NiRhF6 in R-3, +1.2% equibiaxial strain in (0001)
functional: r2SCAN
magnetization M: 0.38 μB per atom